With ωB97M-V/C-PCM//B3LYP-D4, we obtain for Si-N bond breaking by H2O (HF-assisted, aqueous, Si3N4 cluster model Si(NHSiH3)3-NH2) (plus 3 explicit H2O, etchant conc. 1 M, proceeding associatively) (remark: this method missed its lab check; another of the molecules may react from a side branch more easily; ωB97M-V's Si-N barriers are far below those from measured etch rates) a free energy of activation ΔG_act (25 °C, max. rise from reactants or any prior minimum) of 45.8 kJ/mol and a log₁₀(k_TST/s⁻¹) per bond (25 °C, [etchant] = 1 M) of 4.8.

With HSE06 on r²SCAN geometries, we obtain for a Zn atom (bonded to 4 O; 3.15 Å from the defect) at interstitial H (charge -1; as a hydroxyl; nearest metals Zn at 2.5 Å, Zn at 2.5 Å, Zn at 2.5 Å, Zn at 2.6 Å and Zn at 3.1 Å) in amorphous In-Zn oxide (In:Zn = 1:5) (remark: such values missed their lab check; a learned potential made the glass; it may ionize in a larger cell; metals trap two of the electrons, and in HSE06 such forms are almost never as stable as charge +1) a ⁶⁷Zn NQCC (C_Q) of 16.2 MHz.

Calculations on the gas-phase reaction CoCp2 + Si(NH2)4 → Co(NH2)Cp + Si(NH2)3(cyclo[CHCHCHCHCH]) (second reactant: a molecular model of an amino group; surface modeled: silicon nitride) with ωB97X-D3(BJ) yield a reaction entropy ΔS_r (298 K, 1 bar) of 65.7 J/(mol K) and a ΔZPE of reaction of -6.4 kJ/mol.

With harmonic transition-state theory on rev-vdW-DF2, we obtain for the reaction Cu(hfac)2* → Cu(hfac)* + hfac* on Al/Cu-terminated θ-CuAl2(101) (hfac: hexafluoroacetylacetonate) (remark: this method missed its lab check on barriers; a bond is so stretched that an adsorbate may be little more than its pieces; the program warned about an electronic state; it probably has a faster way to split; no saddle was found on the path; further bonds break past the saddle) a log10 k_f(200 °C) in s⁻¹ of 13.0, a log10 k_f(300 °C) in s⁻¹ of 13.1 and a log10 k_f(400 °C) in s⁻¹ of 13.1.

With r²SCAN+rVV10, we obtain for single Ca atom on free-standing monolayer 1H-MoSe2 with one Se of the top layer substituted by O (at its most stable site) a minimum Ca–Mo distance of 3.33 Å.

With r²SCAN, we obtain for a Ga atom (bonded to 4 O; 3.07 Å from the defect) at interstitial H (charge -1; as H on metal; nearest metals In at 1.7 Å, Ga at 2.3 Å, Ga at 2.7 Å, Ga at 2.9 Å and Ga at 3.0 Å) in amorphous In-Ga mixed oxide with a molar In-to-Ga ratio of 1:5 (remark: such values missed their lab check; a learned potential made the glass; usually not the lowest form at this charge; includes a lasting rearrangement of the glass) a ⁷¹Ga quadrupole coupling constant (C_Q) of 21.5 MHz and an electric field gradient asymmetry parameter of 0.85.

With r²SCAN, we obtain for a vacancy of O next to a vacancy of Zr in HfZrO4 (Pc) (on the O site with 1 Hf + 2 Zr neighbours at a mean 2.11 Å, net spin 1 μB at charge -1 and 0 μB at charge -2) (remark: one charge is never the lowest (negative U); the carrier changes its orbital on the way; the host also self-traps holes; such barriers missed their lab check, and real ones can be far lower) a hole capture barrier from Marcus theory (initial charge state -2) of 0.04 eV.

With r²SCAN with half a core hole, we obtain for an O atom (neighbours Zn at 1.94 Å (which has 4 O), Zn at 2.03 Å (4 O), Zn at 2.11 Å (4 O), In at 2.13 Å (6 O); 3.46 Å from the defect) at an O vacancy (charge +2; the missing O was bonded to 2 In and 2 Zn; nearest metals Zn at 2.1 Å, In at 2.2 Å, In at 2.3 Å, Zn at 2.5 Å and Ga at 2.7 Å) in amorphous phase of InGaZnO4 (3 K/ps quench) (remark: such values missed their lab check; a learned potential made the glass; includes a lasting rearrangement of the glass) an O K-edge XANES onset shift (same atom, with defect minus without) of 0.39 eV and an O K-edge NEXAFS centroid shift referenced to the same atom without the defect of -0.10 eV.

Calculations on an ordered monolayer of the phosphonic acid C2H7O3P (R-PO(OH)2 → RPO3H* + H*, R = ethyl, H* on a surface anion) on adsorbate-free GaN(10-10) (coverage 3.04 molecules nm⁻², 1 per surface cell) with rev-vdW-DF2 (remark: not checked against measurements; protons moved, so the layer isn't quite the equation's product) yield an average reaction energy per adsorbate (uncoated surface and gas as reference, negative = favourable) of -5.32 eV and a monolayer formation energy per unit area from the uncoated surface and the gas (negative if favourable) of -16.2 eV/nm².

Calculations on Al(CH3)2Cl2* dissociating to Al(CH3)2Cl* + Cl* on Al/Cu-terminated η2-CuAl(001) (b < c < a) with r²SCAN+rVV10//rev-vdW-DF2 (remark: the same calculation in rev-vdW-DF2 missed its lab check; no saddle, as the path falls straight to the products; the top lies below the separated reactants or products) yield a forward barrier on the proposed reaction coordinate, measured from the adsorbed reactant of -0.10 eV.

Calculations on interstitial O in amorphous In-Ga-Zn oxide (In:Ga:Zn = 2:3:1) (mean over sites) with r²SCAN + transition-state theory (remark: a learned potential made the glass; not checked against measurements; it may sooner change its charge at most sites; a lower hop is often missed) yield a log10 ν for the lowest-barrier O–O bond handover to another pair of O, ν in s⁻¹, q = 0, at 100 °C of -1.7, a log10 ν for the lowest-barrier O–O bond handover to another pair of O, ν in s⁻¹, q = 0, at 250 °C of 2.5 and a log10 ν for the lowest-barrier O–O bond handover to another pair of O, ν in s⁻¹, q = 0, at 400 °C of 4.8.

Calculations on single Y atom on free-standing monolayer 1H-MoTe2 with one Te of the top layer substituted by O (adatom arriving from the upper side, at its relaxed position, 63-atom periodic layer) with r²SCAN+rVV10 yield a highest occupied molecular orbital (HOMO) energy with respect to the vacuum on the atom's side of the sheet of -3.90 eV and an E_LUMO vs. vacuum level on the side with the atom of -3.44 eV.

Calculations on a surface O atom (bonded to Si, and to Mo of the adsorbate; 0.4 Å below the adsorbate-free surface's top heavy atom) beside the adsorbed product of the step O-Mo(NMe2)3* + H2O → O-Mo(NMe2)2(OH)* + HNMe2 (earlier: Mo(NMe2)4 binds at O-H and loses NMe2 as HNMe2) on α-cristobalite SiO2(101) surface with 4.9 single silanol groups per nm² (areal coverage of 0.61 per square nanometer) with r²SCAN on r²SCAN+rVV10 geometries (remark: not fully relaxed in its magnetic state; the product may have lower forms) yield a net Bader charge of the oxygen atom in the ground state of -1.43 e and a Bader charge of O with the core hole (hole charge included) of -0.84 e.

With HSE06 (partly with r²SCAN force constants) + T-matrix and Boltzmann transport, we obtain for an interstitial zinc atom in GaAs (net charge +1, 1 unpaired e⁻, 1E20 defects/cc, free-carrier scattering omitted) (remark: the same calculation in r2SCAN missed its lab check on dopants that give free carriers; the defect's scattering is probably a little low; leaves out scattering by the defect's spin or reorientation; from a small supercell, whose images affect the defect strongly) a ⟨τ_ph-def⁻¹⟩ at 0.5 THz (IFC perturbation only) of 0.014 ns⁻¹, a ⟨τ_ph-def⁻¹⟩ at 1 THz (IFC perturbation only) of 0.24 ns⁻¹, a ⟨τ_ph-def⁻¹⟩ at 1.5 THz (IFC perturbation only) of 2.3 ns⁻¹, a ⟨τ_ph-def⁻¹⟩ at 2 THz (IFC perturbation only) of 29 ns⁻¹, a ⟨τ_ph-def⁻¹⟩ at 3 THz (IFC perturbation only) of 30 ns⁻¹ and a ⟨τ_ph-def⁻¹⟩ at 4 THz (IFC perturbation only) of 54 ns⁻¹.

With HSE, we obtain for vanadium (V, which isn't a vacancy) on Ge's site in alpha-GeSe (Pnma) a shortest V–Se bond length, q = 0 of 2.58 Å and a V dopant offset from the lattice site at q = 0 of 0.78 Å.

With CCSD(T)//ωB97X-D3(BJ), we obtain for the gas-phase dissociative electron attachment e⁻ + MoMeCl5 → MoCl5 + CH3⁻ (remark: not checked against measurements; some of this molecule's thresholds have a large triples correction) a thermochemical threshold at 0 K of 0.51 eV.

With ωB97M-V//ωB97X-D3(BJ), we obtain for the gas-phase dissociative ionization e⁻ + SbMe2(NHtBu) → SbMe2 + NHtBu⁺ (rearranged) + 2 e⁻ (remark: not checked against measurements) a thermochemical threshold at 0 K of 7.45 eV.

Calculations on a substitutional barium impurity at the hafnium site next to a substitutional barium impurity at the hafnium site in monoclinic HfO2 (P21/c) (charge -1, spin 1/2, about C1 symmetry, nucleus: Hf with 7 O at 2.03 to 2.23 Å, 6.57 Å from the atom with the most spin) with PBEsol on HSE06 geometries (remark: this charge is never the stable one) yield a spin density integrated over the atom's Voronoi cell of 0.001 electrons.

Calculations on an O atom (neighbours Ga at 1.90 Å (which has 5 O), Zn at 1.95 Å (4 O), In at 2.13 Å (5 O), Zn at 2.48 Å (4 O); 2.6 Å from the defect) at an O vacancy holding two H (charge 0; as two H on metals; the missing O was bonded to 3 In and 1 Zn; nearest metals Zn at 2.3 Å, In at 2.3 Å, In at 2.4 Å, In at 2.5 Å and In at 3.0 Å) in amorphous In-Ga-Zn oxide (In:Ga:Zn = 1:3:6) with HSE06 ΔSCF on r²SCAN geometries (remark: not checked against measurements; a learned potential made the glass) yield an O 1s XPS binding energy shift vs. the mean over O atoms in the defect-free film of -0.37 eV.

Calculations on gaseous La(OH)(OiPr)2 (name: hydroxodiisopropoxolanthanum) with G0W0@ωB97X-D3(BJ)//ωB97X-D3(BJ) (remark: not checked against measurements) yield a binding energy of occupied level 13, counted from the highest, with levels of like energy grouped of 22.1 eV, a binding energy of occupied level 14, counted from the highest, with levels of like energy grouped of 23.3 eV, a binding energy of occupied level 15, counted from the highest, with levels of like energy grouped of 24.7 eV, a binding energy of occupied level 16, counted from the highest, with levels of like energy grouped of 25.2 eV, a binding energy of occupied level 17, counted from the highest, with levels of like energy grouped of 25.3 eV and a binding energy of occupied level 18, counted from the highest, with levels of like energy grouped of 29.2 eV.

With r²SCAN+rVV10, we obtain for a C atom (bonded to H and 2 C, and to 2 Mo of the surface; one of 2 alike) of intact adsorbed CpH on pristine Mo(110) (areal coverage of 0.89 per square nanometer) a carbon–hydrogen bond length of 1.11 Å, a shortest C–C bond length of 1.46 Å, an upper end of the C–C bond-length range of 1.52 Å, a d_min(C_ads–Mo_surf) of 2.35 Å, a distance from C to the farthest surface Mo atom bonded to it of 2.42 Å and a perpendicular height above the outermost heavy atom of the adsorbate-free substrate of 2.1 Å.

Calculations on an O atom (bonded to 2 Ga; to 2 Ga and 1 Zn without the defect; 1.60 Å from the defect) at interstitial H (charge +1; as a hydroxyl; nearest metals Ga at 2.3 Å, Ga at 2.5 Å, Ga at 2.5 Å, Ga at 2.7 Å and Zn at 2.8 Å) in amorphous Ga-Zn oxide (Ga:Zn = 2:1) with r²SCAN (remark: not checked against measurements; a learned potential made the glass; includes a lasting rearrangement of the glass; without the cell's charged background, about 0.2 eV higher per unit of positive charge; with the core hole its sign may differ) yield an initial-state O 1s core-level binding energy shift relative to the O average in the defect-free film of 0.00 eV and a defect-induced initial-state shift in the O 1s binding energy of the same atom of -0.12 eV.

Calculations on a substitutional ruthenium impurity at the lanthanum site in rhombohedral perovskite AlLaO3 with HSE (remark: a further charge may be stable) yield a highest thermodynamically stable charge state of 3 e and a q_min (lowest stable charge state) of -3 e.

Calculations on an O atom (bonded to H and C, and to Ti of the surface) of intact adsorbed BuOH on anatase TiO2(001) hydroxylated to 4.7 terminal OH groups/nm² (areal coverage of 0.78 per square nanometer) with r²SCAN on r²SCAN+rVV10 geometries (remark: the real surface's full reconstruction is left out) yield a net Bader charge of the oxygen atom in the ground state of -1.23 e, a Bader charge of O with the core hole (hole charge included) of -0.79 e and a Bader electrons gained by the adsorbate upon core-hole creation (overestimates the charge transfer) of 0.16.